Simulation summary

At the r2SCAN ΔSCF level, an O atom (neighbours Zn at 1.87 Å (which has 4 O), Zn at 1.91 Å (4 O), In at 2.00 Å (5 O)) in amorphous InZnO_x (In/Zn = 1/1) (defect-free, melt-quenched sample 1) (remark: not checked against measurements; a learned potential made the glass) shows an O 1s core-level shift (CLS) from the mean O binding energy in the pristine film of -0.17 eV.